With MACE-MPA-0 (machine-learned potential), we obtain for a neutral oxygen interstitial (Oᵢ) in clausthalite (lead selenide) (32-atom cell, Pb-rich) an E_f of -0.58 eV.
Calculations on the (10-10) surface of CuTiSn (space group P63mc) (7.7 Å film) with PET-OMat-S (machine-learned potential) yield a specific surface energy of 1.36 J/m^2.
With GGA-PBEsol, we obtain for the (110) surface of Mo2Pt3Pd (space group Pmm2) (4.5 Å film) an average nearest-neighbour interatomic distance of 2.578 angstrom, a film thickness measured between the outermost atomic centers of 2.353 angstrom and a shortest interatomic distance d_min of 2.418 angstrom.
Calculations on monoclinic HfTiSi₂ (010) (space group #11) (7.4 Å film) with GGA-PBE yield a D(E) averaged from about 0.2 eV below to about 0.2 eV above EF of 0.602 states/eV per atom.